DFT results

With r2SCAN on r2SCAN+rVV10 geometries, we obtain for an N atom (in C7H14HfN3; bonded to 2 C and Hf; accepting an H bond from N) of the adsorbed product of the step N-Hf(C5H5)(NMe2)2* + N2H4 → N-Hf(C5H5)(NMe2)(NHNH2)* + HNMe2 (earlier: HfCp(NMe2)3 binds at N-H and loses NMe2 as HNMe2) on β-Si₃N₄(0001) surface with 6.0 NH₂ and 6.0 NH groups per nm² (coverage 0.67 per nm²) (remark: the product may have lower forms) a Q_Bader of N (ground state) of -1.28 e, a N Bader charge (core-hole state, incl. hole charge) of -1.20 e and a number of electrons gained by the adsorbate on core-hole formation from Bader analysis, which overestimates the charge transfer of 0.15.
With rev-vdW-DF2, we obtain for benzotriazole adsorbed on bare RuAl(110) (coverage 1.00 per nm², intact) a min. d(C–Ru), adsorbate C to surface Ru of 2.19 angstrom.